Relaxed structures from a DFT study of interstitial Ti in Zn4SeS3 (P-43m)

They can include metastable forms and reference structures, such as a clean host or a free molecule. Learned potentials proposed many of the starting structures, and made any amorphous part.

A periodic cell (S18Se6TiZn24, charge +4), relaxed in r2SCAN with forces of up to 0.10 eV/Å left:
49
Lattice="-5.4591 -5.4591 5.4591 -5.4591 5.4591 5.4591 -5.4591 0 -10.9182" pbc="T T T"
Zn -6.922 1.414 -6.851
Se -5.427 0.083 -5.479
S -8.224 2.739 -5.466
S -8.128 -2.757 -5.368
Se -10.917 -0.001 -5.417
Zn -9.534 1.415 -4.087
Zn -9.812 -4.027 -4.045
Zn -6.867 -1.105 -4.038
S -5.536 -2.755 -2.762
S -10.901 2.77 -2.756
S -10.992 -2.664 -2.68
S -2.704 0.029 -2.735
S -8.227 0.084 -2.672
Zn -12.32 1.405 -1.631
Zn -9.385 -1.528 -1.538
Zn -6.81 1.419 -1.367
Zn -9.691 3.869 -1.188
Zn -6.877 -4.026 -1.083
Zn -3.793 -1.156 -1.148
Se -10.912 0.027 0.026
Se -5.466 0.015 0.025
Se -0.031 0.005 -0.034
S -8.122 2.774 0.02
S -8.244 -2.656 0.078
Zn -12.308 -1.636 1.41
Zn -6.831 -1.367 1.438
Zn -1.411 -1.359 1.391
Ti -12.289 1.383 1.395
Zn -9.247 1.41 1.441
Zn -4.059 1.463 1.394
Zn -9.515 -4.047 1.474
Zn -6.799 4.09 1.476
S -5.462 -2.734 2.722
S -2.71 0.039 2.703
S -13.604 0.088 2.706
S -10.89 -2.717 2.782
S -8.143 0 2.789
S -5.439 2.738 2.754
Zn -4.294 -1.133 3.803
Zn -6.875 -4.001 4.067
Zn -9.492 -1.369 4.092
Zn -6.806 1.431 4.086
S -8.195 -2.712 5.456
Se -10.887 -0.003 5.498
S -8.149 2.719 5.485
Zn -6.916 -1.377 6.825
Zn -9.511 1.44 6.861
S -8.219 0.004 8.176
Zn -9.534 -1.376 9.511

A periodic cell (S18Se6TiZn24, charge +2, atomic moments summing to 1.6 μB), relaxed in r2SCAN:
49
Lattice="-5.4591 -5.4591 5.4591 -5.4591 5.4591 5.4591 -5.4591 0 -10.9182" pbc="T T T"
Zn -6.88 1.375 -6.848
Se -10.896 -5.437 -5.469
S -8.186 -2.745 -5.461
Se -5.455 0.006 -5.475
S -8.188 2.774 -5.465
Se -10.925 0.002 -5.448
Zn -9.496 1.373 -4.079
Zn -6.82 -1.393 -4.044
Zn -9.674 -3.852 -3.926
S -10.832 2.83 -2.836
S -8.182 -0.001 -2.742
S -2.697 -0.013 -2.7
S -10.994 -2.633 -2.627
S -13.678 0.026 -2.638
S -5.361 2.626 -2.636
Zn -12.153 1.614 -1.537
Zn -6.808 -4.021 -1.394
Zn -9.464 -1.383 -1.374
Zn -4.047 -1.407 -1.4
Zn -6.863 1.35 -1.355
Zn -9.493 4.1 -1.41
S -8.19 -2.749 -0.006
Ti -13.644 0.003 -0.006
Se -10.935 0.026 0.003
Se -5.456 -0.047 0.003
S -8.202 2.736 -0.043
Zn -9.466 -4.114 1.396
Zn -6.874 -1.407 1.398
Zn -1.45 -1.381 1.372
Zn -4.053 1.355 1.356
Zn -9.495 1.453 1.416
Zn -6.902 4.08 1.36
Zn -12.125 -1.584 1.544
S -13.613 0.028 2.641
S -5.562 2.627 2.631
S -5.476 -2.716 2.734
S -8.219 -0.014 2.703
S -2.736 -0.005 2.736
S -10.901 2.738 2.722
Zn -4.254 3.864 3.916
Zn -6.878 -4.004 4.043
Zn -4.096 -1.394 4.044
Zn -9.478 -1.384 4.097
Zn -6.913 1.348 4.066
S -8.173 -2.72 5.499
Se -10.915 -0.005 5.461
S -8.189 2.715 5.465
Zn -6.883 -1.36 6.872
Zn -9.566 1.44 6.859

A periodic cell (S18Se6TiZn24, atomic moments summing to 1.6 μB), relaxed in r2SCAN with forces of up to 0.14 eV/Å left:
49
Lattice="-5.4591 -5.4591 5.4591 -5.4591 5.4591 5.4591 -5.4591 0 -10.9182" pbc="T T T"
Zn -6.879 1.38 -6.858
S -8.26 -2.825 -5.696
S -8.207 2.72 -5.508
Se -10.906 0.002 -5.44
Se -5.526 -0.016 -5.4
Zn -9.704 -4.057 -4.057
Zn -9.542 1.479 -4.072
Zn -4.094 1.377 -4.016
Zn -6.983 -1.164 -3.853
S -11.004 -2.719 -2.705
S -2.718 0.019 -2.717
S -10.958 2.755 -2.741
S -8.312 0.233 -2.599
Zn -8.68 -2.197 -2.231
Zn -12.306 1.313 -1.533
Zn -6.839 1.482 -1.37
Zn -3.958 -1.319 -1.293
Zn -9.619 3.989 -1.298
Zn -6.929 -3.909 -1.181
Se -10.947 0.033 0.047
Se -5.481 0.006 0.004
S -8.15 2.781 0.029
S -8.302 -2.65 0.15
Zn -12.319 -1.504 1.372
Zn -6.842 -1.41 1.425
Zn -1.423 -1.38 1.417
Zn -9.345 1.336 1.373
Zn -4.078 1.417 1.384
Zn -6.845 4.098 1.431
Ti -12.462 1.666 1.629
S -10.902 -2.717 2.748
S -5.457 -2.74 2.718
S -13.721 -0.187 2.708
S -2.751 0.022 2.706
S -5.463 2.736 2.728
S -8.116 -0.02 2.774
S -10.6 2.701 2.776
Zn -6.869 -4.032 4.049
Zn -9.525 -1.364 4.047
Zn -4.117 -1.336 3.992
Zn -6.831 1.415 4.084
S -8.216 -2.727 5.431
Se -10.94 0.024 5.449
Se -5.505 5.428 5.417
S -8.161 2.719 5.496
Zn -6.869 -1.43 6.821
Zn -9.525 1.399 6.852
S -8.213 -0.05 8.116
Zn -9.514 -1.395 9.496

A periodic cell (S18Se6TiZn24, charge -2), relaxed in r2SCAN with forces of up to 0.30 eV/Å left:
49
Lattice="-5.4591 -5.4591 5.4591 -5.4591 5.4591 5.4591 -5.4591 0 -10.9182" pbc="T T T"
Zn -6.851 -1.343 -9.512
Zn -6.911 1.34 -6.864
S -8.127 -2.82 -5.826
S -8.237 2.688 -5.533
Se -10.896 -5.393 -5.413
Se -10.906 -0.034 -5.431
Se -5.495 -0.02 -5.429
Zn -9.538 1.477 -4.072
Zn -4.057 1.329 -4.007
Zn -9.661 -3.885 -3.867
Zn -7.011 -1.222 -3.882
S -10.937 2.764 -2.784
S -2.676 0.001 -2.68
S -5.407 2.684 -2.704
S -11.196 -2.621 -2.639
S -8.317 0.272 -2.593
Zn -8.676 -2.207 -2.259
Zn -12.252 1.29 -1.585
Zn -3.992 -1.394 -1.351
Zn -14.985 -1.349 -1.383
Zn -6.836 1.478 -1.374
Zn -9.549 4.002 -1.356
Zn -7.063 -3.847 -1.229
Se -5.476 -0.023 0.001
S -8.109 2.771 0.032
Se -10.971 0.055 0.066
S -8.342 -2.596 0.267
Zn -12.254 -1.585 1.317
Zn -9.327 1.314 1.344
Zn -4.093 1.416 1.377
Zn -6.827 4.103 1.423
Zn -6.844 -1.412 1.467
Ti -12.603 1.713 1.721
S -5.457 -2.74 2.73
S -13.61 -0.375 2.659
S -2.787 0.006 2.687
S -10.522 2.669 2.693
S -5.458 2.743 2.75
S -8.097 -0.011 2.807
Zn -4.066 -1.405 4.037
Zn -9.573 -1.331 4.026
Zn -6.841 -4.043 4.082
Zn -6.824 1.412 4.114
S -8.262 -2.727 5.394
Se -10.982 0.072 5.425
S -8.141 2.734 5.511
Zn -6.967 -1.423 6.805
Zn -9.555 1.416 6.829
S -8.265 -0.023 8.097

A periodic cell (S18Se6TiZn24, charge -2, atomic moments summing to 1.5 μB), relaxed in r2SCAN with forces of up to 0.17 eV/Å left:
49
Lattice="-5.4591 -5.4591 5.4591 -5.4591 5.4591 5.4591 -5.4591 0 -10.9182" pbc="T T T"
Zn -6.856 -1.367 -9.494
Zn -6.856 1.364 -6.892
S -8.21 -2.918 -5.756
S -8.189 2.694 -5.547
Se -10.865 -0.006 -5.431
Se -5.521 -0.003 -5.432
Zn -9.658 -4.036 -4.07
Zn -4.104 1.379 -4.012
Zn -9.503 1.511 -4.048
Zn -7.019 -1.214 -3.872
S -11.038 -2.719 -2.742
S -2.709 0.043 -2.69
S -10.963 2.748 -2.741
S -8.278 0.284 -2.588
Zn -8.637 -2.274 -2.265
Zn -12.259 1.252 -1.543
Zn -6.835 1.504 -1.352
Zn -3.956 -1.361 -1.297
Zn -9.557 4.002 -1.31
Zn -6.976 -3.906 -1.223
Se -0.057 -0.01 -0.06
Se -10.893 0.004 0.009
Se -5.481 -0.007 0.024
S -8.125 2.777 0.059
S -8.321 -2.609 0.25
Zn -12.288 -1.47 1.333
Zn -9.427 1.357 1.408
Zn -4.087 1.411 1.385
Zn -6.883 -1.381 1.477
Zn -6.853 4.1 1.467
Ti -12.462 1.641 1.753
S -13.892 -0.336 2.494
S -10.534 2.973 2.572
S -5.466 -2.714 2.74
S -2.765 0.008 2.701
S -10.914 -2.704 2.76
S -8.154 0.024 2.823
S -5.468 2.717 2.753
Zn -4.045 -1.408 4.043
Zn -6.876 -4.015 4.051
Zn -9.583 -1.328 4.066
Zn -6.83 1.405 4.125
Zn -4.055 4.055 4.056
S -8.241 -2.715 5.421
Se -10.956 0.038 5.509
S -8.159 2.706 5.541
Zn -6.878 -1.429 6.801
Zn -9.543 1.391 6.899
S -8.223 -0.081 8.11

A periodic cell (S18Se6TiZn24, charge -4), relaxed in r2SCAN with forces of up to 0.32 eV/Å left:
49
Lattice="-5.4591 -5.4591 5.4591 -5.4591 5.4591 5.4591 -5.4591 0 -10.9182" pbc="T T T"
Zn -6.957 1.336 -6.847
S -8.295 -2.778 -5.71
S -8.28 2.709 -5.516
Se -10.91 -5.312 -5.361
Se -10.935 0.027 -5.395
Se -5.593 -0.016 -5.381
Zn -9.585 1.543 -4.025
Zn -9.664 -3.75 -3.722
Zn -7.215 -1.219 -3.685
S -2.738 0.026 -2.71
S -11.011 2.833 -2.735
S -11.268 -2.6 -2.593
S -8.388 0.369 -2.546
Zn -8.427 -2.583 -1.852
Zn -12.362 1.41 -1.521
Zn -6.839 1.575 -1.423
Zn -15.025 -1.289 -1.313
Zn -9.586 4.095 -1.322
Zn -6.305 -3.658 -1.215
Zn -4.568 -1.849 -0.947
Se -5.499 0.204 0.021
S -8.129 2.819 -0.009
Se -11.074 0.155 0.072
S -8.774 -2.192 0.355
Zn -6.51 -2.074 0.637
Zn -12.265 -1.574 1.317
Zn -9.177 1.169 1.302
Zn -9.482 -4.09 1.379
Zn -1.428 -1.272 1.402
Zn -4.114 1.54 1.394
Zn -6.905 4.139 1.446
Ti -12.579 1.725 1.753
S -10.406 2.738 2.396
S -13.665 -0.362 2.608
S -10.87 -2.738 2.729
S -5.482 -2.739 2.688
S -2.854 0.033 2.697
S -7.969 -0.064 2.77
S -5.481 2.823 2.81
Zn -9.429 -1.376 3.938
Zn -6.855 -4.081 3.998
Zn -4.18 -1.362 4.016
Zn -6.888 1.42 4.088
S -8.182 -2.736 5.397
Se -10.825 -0.126 5.45
S -8.124 2.732 5.554
Zn -6.967 -1.405 6.816
Zn -9.55 1.383 6.854
S -8.253 -0.014 8.162

A periodic cell (S18Se6TiZn24, charge -3, atomic moments summing to 0.8 μB), relaxed in r2SCAN with forces of up to 0.17 eV/Å left:
49
Lattice="-5.4591 -5.4591 5.4591 -5.4591 5.4591 5.4591 -5.4591 0 -10.9182" pbc="T T T"
Zn -6.875 1.377 -6.87
S -8.334 -2.865 -5.634
S -8.222 2.731 -5.53
Se -5.633 -0.003 -5.355
Se -10.89 0.051 -5.399
Zn -12.267 -1.443 -4.074
Zn -9.721 -4.085 -4.043
Zn -9.545 1.564 -4.025
Zn -7.204 -1.213 -3.699
S -10.97 -2.736 -2.681
S -13.626 -0.088 -2.748
S -2.788 0.058 -2.706
S -11.016 2.831 -2.722
S -8.376 0.353 -2.538
Zn -8.496 -2.505 -1.899
Zn -12.35 1.389 -1.5
Zn -6.846 1.578 -1.4
Zn -9.645 4.088 -1.266
Zn -6.355 -3.595 -1.162
Zn -4.579 -1.847 -0.896
Se -0.103 -0.004 -0.063
Se -5.495 0.22 0.034
S -8.142 2.85 -0.011
Se -11.028 0.144 0.074
S -8.761 -2.218 0.352
Zn -6.509 -2.029 0.708
Zn -12.317 -1.482 1.343
Zn -9.537 -4.055 1.411
Zn -1.479 -1.324 1.411
Zn -9.219 1.268 1.352
Zn -4.099 1.544 1.392
Zn -6.93 4.173 1.469
Ti -12.453 1.702 1.778
S -10.416 2.922 2.384
S -13.839 -0.239 2.569
S -5.433 -2.749 2.71
S -2.814 0.052 2.718
S -10.93 -2.661 2.75
S -8.025 -0.033 2.767
S -5.509 2.791 2.783
Zn -6.911 -4.03 3.955
Zn -4.147 -1.351 4.031
Zn -9.445 -1.348 3.987
Zn -6.898 1.408 4.093
S -8.144 -2.702 5.438
Se -10.863 -0.101 5.473
S -8.155 2.683 5.573
Zn -9.52 1.31 6.896
Zn -9.545 -1.374 9.531

A periodic cell (S18Se6TiZn24, charge -3, atomic moments summing to 2.2 μB), relaxed in r2SCAN with forces of up to 0.11 eV/Å left:
49
Lattice="-5.4591 -5.4591 5.4591 -5.4591 5.4591 5.4591 -5.4591 0 -10.9182" pbc="T T T"
Zn -6.885 1.44 -6.913
Zn -9.566 4.093 -6.804
S -8.294 -2.658 -5.589
Se -5.542 0.062 -5.484
S -8.236 2.71 -5.5
Se -10.925 0.048 -5.441
Zn -9.627 -3.964 -3.957
Zn -7.036 -1.235 -3.978
Zn -9.539 1.459 -4.02
S -10.999 -2.647 -2.681
S -13.66 -0.048 -2.703
S -2.78 0.027 -2.667
S -5.489 2.735 -2.7
S -11.006 2.762 -2.734
S -8.295 0.135 -2.644
Zn -8.446 -2.499 -1.883
Zn -12.394 1.435 -1.431
Zn -6.888 1.479 -1.429
Zn -9.622 4.006 -1.302
Zn -6.26 -3.589 -1.103
Zn -4.556 -1.755 -0.955
Se -11.027 0.089 -0.007
S -8.17 2.755 -0.018
Se -5.517 0.217 0.077
S -8.745 -2.226 0.379
Zn -6.508 -2.005 0.723
Zn -9.505 -4.072 1.43
Zn -12.295 -1.484 1.368
Zn -1.429 -1.319 1.413
Zn -9.373 1.266 1.379
Zn -4.094 1.562 1.399
Zn -6.966 4.091 1.486
Ti -12.393 1.546 1.852
S -10.489 3.064 2.305
S -13.836 -0.296 2.604
S -5.468 -2.747 2.708
S -2.792 0.078 2.686
S -8.121 0.02 2.792
S -5.511 2.78 2.816
Zn -6.904 -4.043 4.003
Zn -9.511 -1.349 3.989
Zn -4.159 -1.313 3.955
Zn -6.94 1.428 4.108
S -8.171 -2.68 5.437
Se -5.498 -5.39 5.466
Se -10.903 -0.142 5.536
S -8.187 2.722 5.582
Zn -6.848 -1.394 6.846
Zn -9.542 1.314 6.905

A periodic cell (S18Se6TiZn24, charge -1, atomic moments summing to 2.2 μB), relaxed in r2SCAN with forces of up to 0.12 eV/Å left:
49
Lattice="-5.4591 -5.4591 5.4591 -5.4591 5.4591 5.4591 -5.4591 0 -10.9182" pbc="T T T"
Zn -6.876 -1.372 -9.487
Zn -6.866 1.396 -6.861
S -8.289 -2.83 -5.741
S -8.208 2.723 -5.513
Se -10.906 0.006 -5.442
Se -5.514 -0.008 -5.416
Zn -9.634 -4.055 -4.058
Zn -9.541 1.49 -4.064
Zn -4.093 1.381 -4.012
Zn -6.972 -1.181 -3.87
S -11.004 -2.725 -2.727
S -2.706 0.032 -2.705
S -10.98 2.738 -2.732
S -8.293 0.252 -2.612
Zn -8.651 -2.217 -2.253
Zn -12.314 1.287 -1.487
Zn -6.846 1.496 -1.367
Zn -3.943 -1.322 -1.291
Zn -9.609 3.982 -1.317
Zn -6.943 -3.932 -1.227
Se -10.891 -0.007 -0.002
Se -5.484 0.011 0.007
Se -0.043 -0.02 -0.028
S -8.166 2.768 0.045
S -8.29 -2.665 0.163
Zn -12.307 -1.458 1.344
Zn -6.872 -1.396 1.425
Zn -9.397 1.33 1.386
Zn -4.087 1.417 1.381
Zn -6.863 4.094 1.429
Ti -12.425 1.68 1.639
S -10.907 -2.713 2.745
S -5.477 -2.727 2.708
S -13.744 -0.243 2.696
S -2.757 0.035 2.709
S -5.476 2.733 2.73
S -8.129 -0.014 2.794
S -10.563 2.735 2.798
Zn -4.109 -1.346 3.994
Zn -4.07 4.062 4.047
Zn -6.861 -4.022 4.059
Zn -9.542 -1.364 4.051
Zn -6.845 1.418 4.096
S -8.223 -2.721 5.434
Se -10.949 0.022 5.46
S -8.159 2.721 5.523
Zn -6.867 -1.43 6.827
Zn -9.538 1.396 6.866
S -8.224 -0.062 8.122

A periodic cell (S18Se6TiZn24, charge +1, atomic moments summing to 2.3 μB), relaxed in r2SCAN:
49
Lattice="-5.4591 -5.4591 5.4591 -5.4591 5.4591 5.4591 -5.4591 0 -10.9182" pbc="T T T"
Zn -6.888 1.382 -6.842
S -8.187 -2.743 -5.463
Se -10.915 0.007 -5.454
Se -5.46 0.004 -5.467
S -8.188 2.76 -5.461
Zn -6.837 -1.409 -4.061
Zn -9.484 1.381 -4.077
Zn -9.675 -3.919 -3.931
S -10.846 2.81 -2.822
S -13.665 0.025 -2.707
S -8.169 -0.005 -2.74
S -2.719 -0.01 -2.727
S -5.379 2.652 -2.654
S -10.985 -2.652 -2.645
Zn -12.157 1.547 -1.533
Zn -6.829 -4.038 -1.404
Zn -9.472 -1.382 -1.383
Zn -4.049 -1.406 -1.405
Zn -6.867 1.367 -1.365
Zn -9.499 4.099 -1.406
S -8.179 -2.736 -0.005
Ti -13.646 0.005 -0.002
Se -10.879 0.022 0.003
Se -5.459 -0.036 -0.002
Se -0.038 0.02 -0.007
S -8.201 2.736 -0.027
Zn -9.482 -4.09 1.38
Zn -6.867 -1.405 1.405
Zn -1.448 -1.38 1.381
Zn -9.498 1.432 1.42
Zn -4.05 1.365 1.363
Zn -6.89 4.075 1.363
Zn -12.141 -1.517 1.534
S -5.471 -2.724 2.734
S -13.625 0.022 2.707
S -8.201 -0.011 2.723
S -2.746 -0.003 2.74
S -10.905 2.738 2.725
S -5.536 2.651 2.651
Zn -4.236 3.94 3.927
Zn -6.88 -4.028 4.039
Zn -9.485 -1.384 4.097
Zn -4.082 -1.408 4.059
Zn -6.895 1.368 4.075
S -8.174 -2.723 5.486
Se -10.918 0 5.459
S -8.195 2.72 5.463
Zn -6.876 -1.357 6.865
Zn -9.547 1.42 6.865

A periodic cell (S18Se6TiZn24, charge +3, atomic moments summing to 0.9 μB), relaxed in r2SCAN:
49
Lattice="-5.4591 -5.4591 5.4591 -5.4591 5.4591 5.4591 -5.4591 0 -10.9182" pbc="T T T"
S -8.186 0.004 -8.183
Zn -6.879 1.379 -6.848
S -8.188 -2.804 -5.462
Se -10.903 0.012 -5.457
Se -5.473 0.009 -5.462
S -8.187 2.847 -5.462
Zn -9.493 1.377 -4.072
Zn -6.818 -1.393 -4.021
Zn -9.671 -3.848 -3.873
S -10.817 2.846 -2.845
S -5.447 -2.716 -2.727
S -8.189 0.003 -2.735
S -2.691 -0.023 -2.702
S -11.014 -2.618 -2.625
S -13.682 0.029 -2.631
S -5.346 2.607 -2.619
Zn -12.159 1.621 -1.595
Zn -6.798 -4.004 -1.373
Zn -9.471 -1.381 -1.381
Zn -4.04 -1.405 -1.395
Zn -9.501 4.106 -1.386
Zn -6.861 1.344 -1.342
S -8.206 -2.737 -0.007
Se -5.459 -0.06 0
Se -16.281 0.028 -0.02
Ti -13.641 0 -0.007
Se -11.011 0.026 0.018
S -8.223 2.722 -0.043
Zn -4.056 1.344 1.342
Zn -9.457 -4.122 1.395
Zn -6.878 -1.405 1.397
Zn -1.448 -1.376 1.377
Zn -9.494 1.464 1.448
Zn -6.911 4.065 1.355
Zn -12.12 -1.595 1.613
S -13.609 0.027 2.627
S -5.57 2.607 2.619
S -5.47 -2.716 2.727
S -8.23 -0.023 2.701
Zn -4.256 3.863 3.848
Zn -6.881 -3.997 4.012
Zn -4.1 -1.392 4.021
Zn -9.466 -1.395 4.107
Zn -6.921 1.337 4.062
S -8.153 -2.738 5.501
Se -10.919 -0.019 5.458
S -8.169 2.72 5.467
Zn -6.875 -1.353 6.843
Zn -9.581 1.454 6.832

A periodic cell (S18Se6TiZn24, charge +3, atomic moments summing to 0.9 μB), relaxed in r2SCAN with forces of up to 0.12 eV/Å left:
49
Lattice="-5.4591 -5.4591 5.4591 -5.4591 5.4591 5.4591 -5.4591 0 -10.9182" pbc="T T T"
Zn -6.94 1.394 -6.918
S -8.108 -2.717 -5.503
Se -5.48 -0.033 -5.503
S -8.227 2.72 -5.488
Se -10.919 -0.014 -5.437
Zn -9.585 -4.045 -4.108
Zn -9.547 1.41 -4.093
Zn -7.025 -1.212 -3.942
S -2.735 -0.002 -2.757
S -5.474 2.699 -2.778
S -10.933 -2.751 -2.729
S -8.293 0.074 -2.665
S -10.967 2.748 -2.584
Zn -12.657 1.061 -1.476
Zn -9.293 4.336 -1.549
Zn -6.83 -4.02 -1.437
Zn -9.521 -1.465 -1.421
Zn -4.026 -1.369 -1.422
Zn -6.843 1.403 -1.41
Ti -10.923 2.717 -0.164
S -8.194 -2.752 -0.039
Se -10.923 0.031 -0.036
Se -5.498 -0.038 -0.05
S -8.302 2.739 -0.034
Zn -1.513 -1.359 1.346
Zn -4.104 1.38 1.339
Zn -9.481 -4.07 1.399
Zn -12.319 -1.478 1.35
Zn -6.819 -1.468 1.374
Zn -6.866 4.11 1.389
Zn -9.341 1.215 1.546
S -13.535 0.109 2.56
S -10.898 2.748 2.551
S -5.539 2.673 2.648
S -5.448 -2.768 2.738
S -2.776 0.006 2.698
S -8.11 -0.123 2.794
Zn -4.1 -1.357 3.997
Zn -4.179 3.964 4.007
Zn -6.863 -4.09 4.05
Zn -9.539 -1.474 4.069
Zn -6.843 1.391 4.073
S -8.207 -2.792 5.426
Se -10.954 -0.019 5.371
S -8.217 2.701 5.428
Se -5.465 5.413 5.454
Zn -6.865 -1.488 6.783
Zn -9.596 1.399 6.787
S -8.345 -0.165 8.033

A periodic cell (S18Se6TiZn24, charge +3, atomic moments summing to 0.9 μB), relaxed in r2SCAN:
49
Lattice="-5.4591 -5.4591 5.4591 -5.4591 5.4591 5.4591 -5.4591 0 -10.9182" pbc="T T T"
S -8.176 0.032 -8.197
Zn -6.902 1.422 -6.857
Se -5.423 0.081 -5.483
S -8.222 2.733 -5.468
S -8.169 -2.683 -5.403
Se -10.915 0.005 -5.424
Zn -9.758 -4.031 -4.05
Zn -9.536 1.418 -4.075
Zn -6.867 -1.103 -4.036
S -10.976 -2.67 -2.697
S -5.495 -2.681 -2.734
S -2.709 0.025 -2.728
S -8.229 0.085 -2.664
S -10.912 2.763 -2.749
Zn -12.332 1.411 -1.574
Zn -9.416 -1.499 -1.495
Zn -6.819 1.422 -1.356
Zn -9.635 3.926 -1.256
Zn -3.878 -1.223 -1.218
Zn -6.857 -4.027 -1.147
Se -10.899 -0.017 -0.001
Se -5.46 0.021 0.031
Se -0.029 0.006 -0.027
S -8.139 2.77 0.02
S -8.217 -2.672 0.068
Zn -12.306 -1.616 1.409
Zn -6.831 -1.361 1.44
Zn -1.413 -1.359 1.398
Ti -12.308 1.393 1.405
Zn -9.318 1.41 1.426
Zn -4.053 1.45 1.405
Zn -9.509 -4.046 1.459
Zn -6.813 4.091 1.454
S -5.458 -2.729 2.728
S -13.64 0.016 2.739
S -5.446 2.741 2.748
S -10.886 -2.725 2.783
S -8.151 0.016 2.78
Zn -4.214 -1.22 3.894
Zn -6.873 -4.008 4.067
Zn -9.49 -1.366 4.089
Zn -6.812 1.43 4.089
S -8.193 -2.714 5.46
Se -10.885 0.004 5.496
S -8.161 2.729 5.482
Zn -6.906 -1.372 6.829
Zn -9.508 1.436 6.867
S -8.213 0.006 8.182
Zn -9.535 -1.376 9.513

A periodic cell (S36Se12TiZn48, charge +4), relaxed in r2SCAN with forces of up to 0.11 eV/Å left:
97
Lattice="5.4591 10.9182 5.4591 5.4591 5.4591 -10.9182 -5.4591 10.9182 -5.4591" pbc="T T T"
Zn 1.082 17.784 -14.963
Zn 4.044 12.263 -12.314
Zn 4.062 23.295 -12.304
Zn 1.22 14.759 -12.139
Zn 4.039 17.786 -12.01
Se 5.477 10.911 -10.893
S 2.772 13.636 -10.913
Se 5.493 16.337 -10.882
Se 0.019 16.402 -10.932
S 2.678 19.154 -10.863
Se 5.423 21.824 -10.93
Zn 1.402 12.288 -9.565
Zn -1.407 14.979 -9.583
Zn 4.019 9.525 -9.548
Zn 6.851 12.374 -9.524
Zn 4.055 14.978 -9.467
Zn 1.39 17.766 -9.462
Zn 6.858 17.786 -9.475
Zn 4.067 20.443 -9.458
Zn 6.84 23.188 -9.51
S 2.733 10.951 -8.189
S 0.031 13.677 -8.236
S 5.469 13.663 -8.183
S 2.739 16.388 -8.179
S 0.003 19.109 -8.18
S 5.458 19.106 -8.182
S 2.725 21.844 -8.192
S 5.451 24.555 -8.225
S 5.404 8.243 -8.141
S 8.142 10.97 -8.14
Zn 1.594 9.331 -7.055
Zn -1.387 12.303 -7.144
Zn 4.025 6.829 -6.859
Zn 4.107 12.327 -6.867
Zn 1.416 15.001 -6.879
Zn 6.873 14.996 -6.852
Zn 9.474 17.789 -6.866
Zn 6.851 20.429 -6.867
Zn 1.408 20.451 -6.867
Zn 4.036 23.227 -6.876
Zn 6.834 9.554 -6.824
Zn 4.071 17.785 -6.841
Se -0.001 10.907 -5.466
S 2.754 13.677 -5.486
S 8.181 13.657 -5.455
Se 0.019 16.409 -5.49
Se 5.464 16.381 -5.468
S 2.723 19.111 -5.476
S 8.181 19.114 -5.461
Se 5.458 21.847 -5.49
S 2.741 8.197 -5.448
Se 5.456 10.938 -5.442
S -2.679 13.577 -5.381
Zn 1.407 6.833 -4.112
Zn -1.382 9.213 -4.082
Zn 4.11 9.514 -4.061
Ti -1.379 12.26 -4.086
Zn 1.672 12.299 -4.069
Zn 6.874 12.326 -4.051
Zn 4.118 14.982 -4.064
Zn 9.472 14.976 -4.051
Zn 1.395 17.832 -4.071
Zn 6.861 17.761 -4.091
Zn 4.064 20.437 -4.129
Zn -1.416 15.26 -4.034
S 2.771 5.48 -2.767
S -2.691 10.958 -2.774
S -0.084 13.577 -2.783
S 2.747 16.396 -2.782
S 5.451 19.122 -2.755
S 2.703 21.813 -2.776
S 0.035 8.14 -2.702
S 2.764 10.889 -2.7
S 5.468 13.649 -2.735
S 8.175 16.387 -2.734
S -0.008 19.116 -2.738
Zn 1.167 4.298 -1.693
Zn 4.051 6.909 -1.399
Zn 1.425 9.499 -1.385
Zn 4.114 12.329 -1.399
Zn 6.853 14.977 -1.418
Zn 4.097 17.757 -1.441
Zn 1.39 20.423 -1.429
Zn 1.68 15.229 -1.167
S 2.739 8.201 0.012
Se 5.462 10.911 -0.01
S 2.74 13.61 0.004
S 8.191 13.657 -0.025
Se 5.452 16.368 -0.012
S 2.7 19.058 -0.044
Zn 6.853 12.329 1.333
Zn 4.064 9.55 1.406
Zn 4.051 14.969 1.384
S 2.73 10.924 2.728
S 5.446 13.614 2.7
S 2.729 16.36 2.717
Se 5.419 10.881 5.417
